DFT results

With r2SCAN, we obtain for Sr₆Ag₃Zn (space group P2₁/m) a nearest-neighbour Ag–Ag distance of 2.85 Å, a dNN(Ag–Zn) of 2.86 Å and a dNN(Sr–Ag) of 3.19 Å.
With r2SCAN, we obtain for TiMo₃N₄ (space group Pm3̄m) a mean atoms-in-molecules (AIM) basin volume for Ti of 7.9 Å^3, a mean atoms-in-molecules (AIM) basin volume for Mo of 11.0 Å^3 and a mean atoms-in-molecules (AIM) basin volume for N of 9.9 Å^3.